Calculated properties

compound & space group & case & functional & remark & log10 of the vacancies per host atom needed to trap half of the S (100 °C) & log10 of the vacancies per host atom needed to trap half of the S (400 °C) & log10 of the vacancies per host atom needed to trap half of the S (800 °C) \\
\hline
Rh & Fm-3m, cubic & S at a vacancy trap site & PBEsol on rescaled r2SCAN geometries & not checked against measurements & -44.3 & -25.4 & -16.7 \\
CuAl2 & I4/mcm, tetragonal & S bound to the Al vacancy & r2SCAN+rVV10 on rescaled r2SCAN geometries & not checked against measurements & -19.8 & -11.5 & -7.6 \\
TiN & Fm-3m, cubic & S bound to the N vacancy & RPBE on rescaled r2SCAN geometries & not checked against measurements; the small cell strains the interstitial, raising its energy & -84.3 & -46.4 & -28.8 \\